First-principles data

LDA run on Ni5Sn (Cmmm), +1% biaxial strain in the (001) plane finished: density of states within about 0.2 eV of the Fermi level = 1.481 states/eV per atom
PET-OMat-S (machine-learned potential) run on As2In5P3 (C2) finished: volume = 27.7 Å³ per atom
PBEsol run on Sc4PtNi2Sn (R-3m), on the lattice of Sc4PtNi2Ga finished: density of states within about 0.2 eV of the Fermi level = 0.703 states/eV per atom, shear modulus (Hill average) = 39.24 GPa, Young's modulus (Hill average) = 107.7 GPa, elastic constant C11 = 198.1 GPa, elastic constant C12 = 123.8 GPa, elastic constant C13 = 102.4 GPa
PBEsol run on Co8Pd3 (C2/m) finished: volume = 11.7 Å³ per atom